First-principles data

When a surface O atom (bonded to Ir, and to S of the adsorbate; 0.9 Å above the adsorbate-free surface's top heavy atom) beside reacted SOCl2 (split into ClOS (on Ir and O) and Cl (on Ir)) on Ir(111)-(2×2) with 0.25 ML of O in fcc sites (coverage 0.98 per nm²) is calculated with r2SCAN+rVV10 (remark: other products may be lower), the bond length O-Ir is 2.23 Å and the bond length O-S (to the adsorbate) is 1.50 Å.